Calculated properties

crystal & case & functional & remark & removal energy (at the easiest site found, with any ligands taken from the surface) [eV] \\
\hline
4H-SiC(0001) (top Si atoms each bonded to one H) after replacing 12.2 H/nm² with Cl & removal of one surface atom as SiCl(g), in-plane supercell area: 0.98 nm2 & rev-vdW-DF2//r²SCAN+rVV10 & not checked against measurements; a rebuilt layer, which a real surface needn't reach; an upper bound; on the hexagonally stacked one of this polytype's two terraces & 8.13 \\
originally adsorbate-free Si(100) with buckled dimer rows in p(2×2) order, with 5.1 HBr nm⁻² added by adsorption & removal of one surface atom as SiBr4(g), in-plane supercell area: 1.18 nm2 & HSE06//r²SCAN+rVV10 & not checked against measurements; a rebuilt layer, which a real surface needn't reach; an upper bound & 2.54 \\
fluorinated monoclinic HfO2(001), with 7.6 bridging F per nm², after replacing 2.8 O per nm² by 2 F each & removal of one surface atom as HfF4(g), 1.05 nm² cell & RPBE//r²SCAN+rVV10 & not checked against measurements; a rebuilt layer, which a real surface needn't reach; an upper bound; the starting surface has a lower form & 2.08 \\
Ge(111), with one Cl on each top Ge atom, after adsorbing 4.8 Cl per nm² & removal of one surface atom as GeCl4(g), 1.25 nm² cell & r²SCAN+rVV10 & not checked against measurements; a rebuilt layer, which a real surface needn't reach; an upper bound & 2.67 \\